Simulation summary

Crystal	Case	Functional	Remark	Result
Sc substituting for Al at the coincidence interface of Al3Sc(111) with two sheets of graphene	one antisite atom per 0.87 nm², matched at 3:16 surface cells, rotated by 30°, graphene strained by 1.8% and 1.8%	RPBE+D4	the same calculation in r2SCAN missed its lab check; an idealized interface, with no sites tried inside the graphene	Rice-Wang change in the work of separation per antisite atom (negative if embrittling) (antisite atom on the graphene fracture surface) 3.99 eV
Ru-for-Al substitution at the CSL interface of RuAl(110) and TiN(111) (Ti-terminated)	13:21 surface-cell coincidence at 11.3° rotation, TiN strained by 1.7% and -1.2%, one antisite atom per 1.64 nm²	DFT (r2SCAN)	this method missed its lab check; an idealized interface, with no sites tried inside the TiN; the conductor would break within itself first	Rice-Wang change in the work of separation per antisite atom (negative if embrittling) (antisite atom on the RuAl fracture surface) 0.32 eV; change in the work of separation per area (antisite atom on the RuAl fracture surface) 0.03 J/m²
W replacing Si at the (114)[11̄0] STGB in C11b WSi₂	a single antisite in a boundary cell of area 0.82 nm²	RPBE	not checked against measurements; the fracture surfaces are metastable	Rice-Wang change in the work of separation per antisite atom (negative if embrittling) (antisite atom at its most stable site on either fracture surface) 0.21 eV
Ti substituting for Si at the metastable form of the coincidence interface of C54 TiSi2(001) with N-terminated TiN(111)	a single antisite atom per 1.38 nm², 7:19 in-plane cell ratio, misoriented by 4.2°, TiN strained -3.1%/-3.6%, shortest axis taken as a and longest as c	DFT-PBEsol	the same calculation in r2SCAN missed its lab check; an idealized interface, with no sites tried inside the TiN; the clean interface may be only metastable; the fracture surfaces are metastable; the conductor would break within itself first	Rice-Wang change in the work of separation per antisite atom (negative if embrittling) (antisite atom on the TiSi2 fracture surface) 1.79 eV